DFT results

formula; space group; functional; ΔE_f [eV/atom]
intermetallic AgCoAl; I4mm; PET-OMat-S (machine-learned potential); -0.09
SnSi3C4; P-43m; PBEsol; 0.10